First-principles data

| Formula | Space group | Case | Functional | Remark | Result |
|---|---|---|---|---|---|
| UIr2Ge2 | P4/nmm | (100) surface, 4.1 Å film | DFT-LDA | not the ground state | magnetic moment per atom 0.25 μB per atom |
| CoPt3Al4 | R3 | - | PBEsol+DMFT | - | theoretical band gap 0.00 eV |
| ZrPt4HgAu3 | Fmm2 | - | r²SCAN | - | density ρ 17.97 g/cm^3; average distance from each atom to its closest neighbor 2.808 Å; lattice parameter a 4.238 Å; lattice parameter b 11.93 Å; cell length c 12.16 Å; mean interatomic distance between gold and its 12 nearest neighbouring atoms 2.883 Å |
| AuAgCu2 | Pmmm | neutral Cu-on-Ag antisite, 32-atom cell | optPBE-vdW | - | near-Fermi-level density of states (DOS, window half-width ≈ 0.4 eV) 0.275 states/eV per atom |
| CoAuF₆ | - | two-dimensional (2D) nanosheet | r²SCAN | - | highest spin magnetic moment among all atomic sites 2.996 Bohr magnetons |
| TiSnS2Se2 | Imm2 | (110) surface, 15.3 Å film | optB88-vdW | - | IP 5.93 eV |
| V₂Ba₂O₅ | P4/mmm, #123 | Ti-for-vanadium substitution, 1/8 substitution | AM05 | doubtful: the cells may be in different spin or electronic states, so their differences needn't come from the stated change | total magnetization of the cell 11.95 Bohr magnetons |
| CuAuYSi₂ | I4̄m2, #119 | - | GGA-PBEsol | - | B_0 131 GPa |
| Sn₂YLa | Pm, #6 | - | HSE | - | polycrystalline shear wave velocity 2.378 km s⁻¹; θ_D from the mean sound velocity 254.0 K |
| ordered Cd₀.₂₅Hg₀.₇₅S | Pm3̄m, #221 | - | GGA-PBEsol | - | near-Fermi-level density of states (DOS, window half-width ≈ 0.4 eV) 0.325 states/eV per atom |
| BaLiP(112̄0) slab | P6̄m2, #187 | t_film = 4.4 Å | r²SCAN | - | work function 1.52 eV |
| PtCoF₆(101̄0) slab | R3̄, #148 | t_film = 7.2 Å | GGA-PBEsol | - | work function 7.48 eV |
| AgPdY₂ | P4/mmm, #123 | - | GGA-PBEsol | - | B_0 86 GPa |
| Sc3Co2Pd | P4/mmm | - | BEEF-vdW | - | magnetic moment per atom 0.15 μB per atom |
| W₃V₄(101) slab | I4/mmm, #139 | t_film = 9.1 Å | r²SCAN | - | surface energy 3.43 J m-2 |
| AgAuCaSr(110) slab | F4̄3m, #216 | t_film = 10.5 Å | r²SCAN | - | work function 2.54 eV |
| Pd₁₄VMg | P4/mmm, #123 | Ag-for-Pd substitution (site 1 of 5), 1/28 substitution | r²SCAN | - | near-Fermi-level density of states (DOS, window half-width ≈ 0.4 eV) 1.084 states/eV per atom; DOS spin polarization near E_F 19.63 %; highest spin magnetic moment among all atomic sites 1.703 Bohr magnetons |
| Au₅Pd₄(010) slab | Immm, #71 | t_film = 8.5 Å | EAM (force field) | - | surface energy 1.41 J m-2 |
| LiSbF₆ | R3̄, #148 | Hg-for-Li substitution, 1/4 substitution | evGW0@r2SCAN | - | theoretical widest gap in the density of states around E_F 4.311 eV; theoretical occupied-unoccupied gap 3.355 eV |
| AuK₅P₂(112̄0) slab | R3̄m, #166 | t_film = 5.6 Å | r²SCAN | - | work function 1.66 eV |
| Pt₂HfS₃Se₃ | P3m1, #156 | neutral missing S atom (site 1 of 3), simulation box of 36 atoms | HSE12 | - | theoretical widest gap in the density of states around E_F 0.409 eV; theoretical occupied-unoccupied gap 0.409 eV |
| Ga₇P₂As₃Sb₂ | R3m, #160 | N-for-P substitution (site 1 of 2), with 12.5% nitrogen | LC-ωPBE | - | theoretical widest gap in the density of states around E_F 4.064 eV; theoretical occupied-unoccupied gap 4.064 eV |
| TlY₂RbS₄(112̄0) slab | P6̄m2, #187 | t_film = 10.0 Å | r2SCAN+SOC | doubtful: it includes the strain energy of another functional's geometry | surface energy 0.67 J m-2 |
| NiMnSrAs₂(100) slab | I4̄m2, #119 | t_film = 6.0 Å | GGA-PBEsol | - | average distance from each atom to its closest neighbor 2.478 Å; slab thickness between the outermost nuclei 4.180 Å; shortest interatomic distance d_min 2.232 Å |
| Co₇Nb₂ | C2/m, #12 | - | PET-OMat-S (machine-learned potential) | doubtful | cell volume per atom 12.1 A^3/atom |
| Cu₂GeS₂Se(010) slab | Imm2, #44 | t_film = 5.6 Å | r2SCAN+D3(BJ) | - | EA 4.59 eV |
| CaO₃ | Aea2, #41 | - | MACE-MPA-0 (machine-learned potential) | - | cell volume per atom 12.5 A^3/atom |
| ZnTe | F-43m | Ir substituting for Zn, 1 in 16 | SOGGA | - | total magnetization of the cell 2.993 Bohr magnetons; highest spin magnetic moment among all atomic sites 1.351 Bohr magnetons |
| Al₂Ru | I4/mmm, #139 | Ge-for-Al substitution, 1/32 substitution | rev-vdW-DF2 | - | theoretical occupied-unoccupied gap 0.000 eV |
| Cu₃Ni₄Ti | I4/mmm, #139 | - | GGA-PBEsol | - | E_f -0.18 eV per atom |
| InCuRhZr | - | film, in (110) orientation,, thickness ≈ 9 Å, Au substituted for the outermost Cu | HSE | - | near-Fermi-level density of states (DOS, window half-width ≈ 0.2 eV) 0.512 states/eV per atom |
| ordered Sn₀.₂₅Si₀.₂₅Ge₀.₅ | Cm, #8 | neutral Ge antisite on the Si site (site 2 of 4), simulation box of 32 atoms | SG4 | - | theoretical occupied-unoccupied gap 0.000 eV |